| compound | system | theory | remark | ⁷¹Ga quadrupolar coupling constant C_Q [MHz] | quadrupolar asymmetry |
|---|---|---|---|---|---|
| low-density a-InGaZnO4 (ρ = 5.53 g/cm³) | Ga atom (with a share of the trapped electrons; neighbours O at 1.89, 1.90 and 1.93 Å; nearest metal Zn at 2.42 Å; 3.73 Å from the defect) at interstitial H (charge -1; as a hydroxyl; nearest metals Zn at 2.4 Å, Zn at 2.6 Å, In at 2.8 Å, Zn at 3.2 Å and In at 3.3 Å) | HSE06 on r²SCAN geometries | such values missed their lab check; a learned potential made the glass; metals trap two of the electrons, and in HSE06 such forms are almost never as stable as charge +1 | -24.0 | 0.20 |